Within HSE06 on r²SCAN geometries, an In atom (bonded to 5 O; 3.61 Å from the defect) at an O vacancy (charge +2; the missing O was bonded to 1 In and 2 Ga; nearest metals In at 2.1 Å, Ga at 2.6 Å, Ga at 2.6 Å, In at 3.3 Å and Zn at 3.4 Å) in amorphous InGaZnO4 of low density (5.53 g/cm³) (remark: such values missed their lab check, which had only other elements; a learned potential made the glass; the sign means little, as η is near 1) is found to have a quadrupole coupling C_Q of ¹¹⁵In of 178 MHz.

Within LAK on r²SCAN geometries, an In atom (with a share of the trapped electrons; neighbours O at 2.07, 2.12, 2.17 and 2.50 Å; nearest metal In at 2.89 Å; 1.9 Å from the defect) at an O vacancy holding one H (charge -1; as H on metal; the missing O was bonded to 3 In; nearest metals In at 1.4 Å, In at 1.9 Å, In at 2.3 Å, In at 3.1 Å and In at 3.8 Å) in glassy In₂O₃ (remark: such values missed their lab check, which had only other elements; a learned potential made the glass; metals trap two of the electrons, and in HSE06 such forms are almost never as stable as charge +1; the sign means little, as η is near 1) is found to have a quadrupole coupling C_Q of ¹¹⁵In of -171 MHz and a field-gradient asymmetry η of 0.92.